First-principles data

* Zn₄RbAs₃ (P4/mmm), V_Zn (q = 0) center, vs. pure elements, 32 atoms/cell: LDA (remark: doubtful: it includes the strain energy of another functional's geometry) defect formation energy 0.95 eV
* Bi₂SbTe₃ (P3m1), V_Sb (q = 0) center (site 2 of 2), vs. pure elements, 36 atoms/cell: PBE+D3(BJ) defect formation energy 1.76 eV
* ordered Sc₀.₅Ga₀.₂₅Al₀.₂₅N (R3m), Sc_Ga (q = 0) center, vs. pure elements, 32 atoms/cell: LDA (remark: doubtful: it includes the strain energy of another functional's geometry) defect formation energy -4.19 eV
* ordered Mg₀.₅Cd₀.₅ (P3m1), V_Cd (q = 0) center (site 1 of 3), Mg-rich limit, 24-atom supercell: PBE (remark: doubtful) defect formation energy 0.46 eV
* Si5C3Ge2 (C2), neutral C vacancy (site 1 of 2), 30-atom cell, from the pure elements: SevenNet-l3i5 (machine-learned potential) defect formation energy 0.50 eV
* Cu₄BN₂Cl (P4/mmm), Cl_N (q = 0) center, vs. pure elements, 32 atoms/cell: WC (remark: doubtful: it includes the strain energy of another functional's geometry) defect formation energy 2.42 eV
* Pd₆GeSi₂ (P31m), V_Pd (q = 0) center (4-fold site), vs. pure elements, 27 atoms/cell: PET-MAD-S 1.6 (machine-learned potential) defect formation energy 1.32 eV
* ordered Sn₀.₂₅Ge₀.₇₅ (Pmn2₁), V_Ge (q = 0) center (site 5 of 6), Sn-rich limit, 32-atom supercell: r2SCAN+D3(BJ)-ATM defect formation energy 1.87 eV
* GaAlP2 (P1), neutral Ga vacancy (site 2 of 2), 32-atom cell, from the pure elements: PET-OMat-S (machine-learned potential) defect formation energy 4.61 eV
* germanium, Fᵢ (q = 0) center, vs. pure elements, 32 atoms/cell: PBE+D3(BJ) defect formation energy -1.81 eV
* ordered Cs₀.₇₅Rb₀.₂₅Br₀.₅I₀.₅ (R3̄m), V_I (q = 0) center, vs. pure elements, 32 atoms/cell: PBEsol defect formation energy 3.66 eV
* B1 lanthanum monoantimonide, V_Sb (q = 0) center, Sb-rich limit, 32-atom supercell: r2SCAN defect formation energy 3.57 eV
* tellurium-I, V_Te (q = 0) center, vs. pure elements, 27 atoms/cell: PET-MAD-S 1.6 (machine-learned potential) defect formation energy 0.97 eV; vs experiment: Te (P3121): vacancy formation energy 0.8 eV (single crystal, approximate, from quenched-in acceptor concentration attributed to vacancies, quenching)
* CuInSe2 (P-4m2), neutral O interstitial, 32-atom cell, from the pure elements: r2SCAN defect formation energy -0.03 eV
* Zr₃HfCN₃ (Pmmm), N_C (q = 0) center, vs. pure elements, 32 atoms/cell: r2SCAN defect formation energy -1.46 eV
* SnPdZr (F4̄3m), Oᵢ (q = 0) center, vs. pure elements, 24 atoms/cell: r2SCAN defect formation energy -1.18 eV
* TiNiSi2 (P4/mmm), neutral Ti vacancy, 32-atom cell, from the pure elements: PBEsol defect formation energy 1.69 eV
* BiSbSe₂Te, V_Se (q = 0) center (next to 2 Bi and 1 Sb) in a sheet, vs. pure elements, 20 atoms/cell: PBEsol defect formation energy 1.36 eV
* ordered Sn₀.₅Ge₀.₂₅Si₀.₂₅O₂ (Pmmm), Ge_Sn (q = 0) center (site 2 of 2), vs. pure elements, 24 atoms/cell: PBE defect formation energy 0.26 eV
* ZnScInO₄ (R3m), V_O (q = 0) center (next to 3 In and 1 Zn), vs. pure elements, 28 atoms/cell: MACE-MPA-0 (machine-learned potential) defect formation energy 4.42 eV
* ordered Ta₀.₅Nb₀.₅As₀.₅P₀.₅ (Imm2), Ta_Nb (q = 0) center, vs. pure elements, 36 atoms/cell: vdW-DF-cx (remark: doubtful: it includes the strain energy of another functional's geometry) defect formation energy 0.24 eV
* TaHf₂C₃ (P3̄m1), V_C (q = 0) center (next to 3 Hf and 3 Ta), vs. pure elements, 24 atoms/cell: PET-MAD-S 1.6 (machine-learned potential) defect formation energy 1.51 eV
* calcite-type ferric borate, V_B (q = 0) center, vs. pure elements, 40 atoms/cell: PBE (remark: doubtful) defect formation energy 6.51 eV
* MgTaNbO6 (P-421m), neutral Mg-on-Ta antisite, 36-atom cell, from the pure elements: PBEsol defect formation energy 8.46 eV